Computed values

Task: estimate the rVV10 result for C2Cl2FNS (P212121).
Answer: average electron effective mass 2.63 m_e

Task: estimate the LDA result for xenon (#225).
Answer: average electron effective mass 0.33 m_e